crystal	symmetry	functional	Re(ε) at 633 nm	imaginary part of the dielectric function at 633 nm
orthorhombic Cu5Pd5Ba2	Pmmm	r²SCAN	-0.46	16
tetragonal Ga2PtPd9	P4/mmm	r²SCAN	-12	19
hexagonal Bi4Pd6Sr	P-6m2	r²SCAN	-5.9	12
orthorhombic GaRuY3	Fmmm	r²SCAN	0.60	20
Bi4SeS2	R-3m	r2SCAN+rVV10	12	13
tetragonal Bi4Y5Se	I4/m	r2SCAN+rVV10	11	11
V6CoGa	Pm-3	r²SCAN	-10	32
B27 CuY	-	r²SCAN	-8.1	14
monoclinic RuSi	C2/m	r²SCAN	9.0	13
trigonal Co2MgYGe2	P-3m1	r²SCAN	-1.3	12
tetragonal Bi4Mg6Ba	I4/mmm	r2SCAN+rVV10	3.6	19
SrIrGa	P4/nmm	r²SCAN	-2.2	17
orthorhombic Zn2Ir3Si	Cmmm	r²SCAN	2.5	15
rhombohedral CaSrN	R3m	r2SCAN+rVV10	6.3	3.1
rhombohedral Zn15Ir2Y2	R-3m	r²SCAN	-10	18
tetragonal Ga2Rh5Ca2Sb	P4/mbm	r²SCAN	-4.6	18
cubic InZrRh2	Fm-3m	r²SCAN	3.3	14
orthorhombic ordered Ba0.5Sr0.5Si	Pmc21	r²SCAN	7.7	14
tetragonal AlPt2CaSi	I-4m2	r²SCAN	-16	15
ScNiPdSi3	I4/mmm	r²SCAN	3.7	20
orthorhombic AuPtCaSr	Amm2	r²SCAN	4.5	13
Sc4MgPdCu2	R-3m	r²SCAN	-2.0	12
hexagonal Sn3Ga3In	P63/m	r²SCAN	-49	21
tetragonal AuPt4Sr2Sb3	P-4m2	r²SCAN	2.7	16
cubic Ca4P	Pm-3m	r2SCAN+rVV10	0.05	5.6
RuRh3	P4/mmm	r²SCAN	-36	37
trigonal ZnC	P-3m1	r2SCAN+rVV10	-0.60	6.6
orthorhombic GaZn2RhCa	Imm2	r²SCAN	-7.7	11
monoclinic AsP	C2/m	r2SCAN+rVV10	14	3.0
tetragonal Ga3Lu5O	I4/mcm	r²SCAN	-6.7	18
hexagonal SnCuP	P-6m2	r²SCAN	3.4	55
rhombohedral PtPd8Sr3	R-3m	r²SCAN	-4.8	19